Computed values

According to r2SCAN meta-GGA, tetragonal Bi1 La2 O2 (I4/mmm, No. 139) (-0.8% (001) biaxial strain) has a lowest optical phonon at the zone centre (negative if imaginary) of 60.91 cm⁻¹.
According to r2SCAN meta-GGA, ZrHfNiSi3 (Amm2) has a lowest optical phonon at the zone centre (negative if imaginary) of 112.5 cm⁻¹.
At the rVV10 level, monoclinic S1 Sb4 Se1 Te4 (P2/m, No. 10) shows a lowest optical phonon at the zone centre (negative if imaginary) of 40.60 cm⁻¹.
At the DFT (PBEsol) level, tetragonal Ag2 Hg1 S4 Sn1 (I-42m, No. 121) (-1% [001] uniaxial strain) shows a lowest optical phonon at the zone centre (negative if imaginary) of 26.35 cm⁻¹.